IrScLiSb(110) surface [F4̄3m, cubic], film thickness 11.3 Å
functional: vdW-DF-C09
remark: doubtful: it includes the strain energy of another functional's geometry
surface formation energy: 1.53 J m-2

RuB₂(110) surface [Pmmn, orthorhombic], film thickness 7.3 Å
functional: SevenNet-0 (machine-learned potential)
surface formation energy: 1.59 J m-2

NiVGe(100) surface [P2₁/m, monoclinic], film thickness 10.9 Å
functional: GGA-PBEsol
surface formation energy: 1.91 J m-2

NbTl₂CsTe₄(100) surface [I4̄2m, tetragonal], film thickness 12.3 Å
functional: GGA-PBEsol
surface formation energy: 0.17 J m-2

InZnNO(100) surface [Pca2₁, orthorhombic], film thickness 11.7 Å
functional: MACE-MPA-0 (machine-learned potential)
surface formation energy: 1.06 J m-2

KBiO2 [C2/c], (100) surface, 15.9 Å film
functional: DFT-LDA
remark: doubtful: it includes the strain energy of another functional's geometry
surface formation energy: 0.51 J m-2

CrNaK₂F₆(110) surface [Fm3̄m, cubic], film thickness 8.8 Å
functional: MACE-MPA-0 (machine-learned potential)
surface formation energy: 0.53 J m-2

θ-TaN(112̄0) surface [P6̄m2, hexagonal], film thickness 5.9 Å
functional: r2SCAN+rVV10
remark: doubtful: it includes the strain energy of another functional's geometry
surface formation energy: 3.68 J m-2

La2CoPtGe4 [Amm2], (110) surface, 7.6 Å film
functional: r²SCAN
remark: doubtful
surface formation energy: 1.18 J m-2

TlHg₂WF₆(010) surface [Immm, orthorhombic], film thickness 7.8 Å
functional: r²SCAN
surface formation energy: 0.09 J m-2

Bi₂ZnSc₆(101̄0) surface [P6̄2m, hexagonal], film thickness 13.5 Å
functional: DFT-LDA
remark: doubtful: it includes the strain energy of another functional's geometry
surface formation energy: 1.15 J m-2

Ag₈AuPt₂(100) surface [C2/m, monoclinic], film thickness 14.0 Å
functional: HSE
remark: doubtful: it includes the strain energy of another functional's geometry
surface formation energy: 1.42 J m-2

CrAgSrTe₃(001) surface [P2₁/m, monoclinic], film thickness 9.4 Å
functional: PBEsol+U
remark: doubtful: it includes the strain energy of another functional's geometry
surface formation energy: 0.38 J m-2

Fe2Pt3Ni [P4/mmm], (110) surface, 5.7 Å film
functional: HSE
remark: doubtful: it includes the strain energy of another functional's geometry
surface formation energy: 1.93 J m-2

Ag₃Au₄Pd(100) surface [I4/mmm, tetragonal], film thickness 8.1 Å
functional: EAM (force field)
surface formation energy: 1.10 J m-2

CoTiAs(010) surface [Pnma, orthorhombic], film thickness 3.7 Å
functional: HSE
remark: doubtful: it includes the strain energy of another functional's geometry
surface formation energy: 2.03 J m-2

AuCo₂Sc₄(0001) surface [R3̄m, rhombohedral], film thickness 14.2 Å
functional: GGA-PBEsol
surface formation energy: 1.26 J m-2

Sc3Se2S [Immm], (100) surface, 7.5 Å film
functional: N12
remark: doubtful: it includes the strain energy of another functional's geometry
surface formation energy: 0.88 J m-2

YPt2Si [Pnma], (100) surface, 7.3 Å film
functional: MACE-MPA-0 (machine-learned potential)
surface formation energy: 1.62 J m-2

Mo₂TaTi(110) surface [P4mm, tetragonal], film thickness 6.7 Å
functional: PET-OMat-S (machine-learned potential)
surface formation energy: 2.36 J m-2

CoRu₄Mo(112̄0) surface [P6̄m2, hexagonal], film thickness 5.4 Å
functional: r2SCAN+rVV10
remark: doubtful: it includes the strain energy of another functional's geometry
surface formation energy: 3.36 J m-2

Ga₂CuNi₃Zr₂(112̄0) surface [P3m1, trigonal], film thickness 8.2 Å
functional: GGA-PBEsol
surface formation energy: 2.08 J m-2

Ba2PtCu [R3m], (11-20) surface, 8.9 Å film
functional: vdW-DF3-opt2
remark: doubtful: it includes the strain energy of another functional's geometry
surface formation energy: 0.62 J m-2

MgZn2-type Ni₂U(101̄0) surface, film thickness 12.6 Å
functional: GGA-PBEsol
surface formation energy: 2.25 J m-2